Simulation summary

## SnSi₁₁ in Cm, #8
GFN1-xTB (tight binding) results
longitudinal sound speed in the polycrystalline material: 7.304 km s⁻¹
vt (polycrystal): 4.043 km s⁻¹
θD from elastic constants: 474.1 K

## GeSi2 in C2/m, +1.5% biaxial strain in the (001) plane
PW91 results
volume: 22.3 A^3/atom

## Ga₂B₃N₃As₂ in Cm, #8, at 2 GPa
PBE results
volume: 11.1 A^3/atom

## SrY in Cmmm, #65
r2SCAN results
volume: 41.0 A^3/atom

## Sn₂Pt₂SSe₇ in P3m1, #156
PBEsol results
near-Fermi-level density of states (DOS, window half-width ≈ 0.4 eV): 0.174 states/eV per atom

## Bi2Te2Se, sheet
PET-OMat-S+D3(BJ) (machine-learned potential) results
frequency of the lowest Γ-point optical mode (negative values denote imaginary frequencies): 38.04 1/cm

## Cd₄CCl₄ in I4/mmm, #139
PBEsol results
computed Eg (direct): 1.111 eV

## GeCSi₁₀ in Cm, #8
PBE results
frequency of the lowest Γ-point optical mode (negative values denote imaginary frequencies): 105.1 1/cm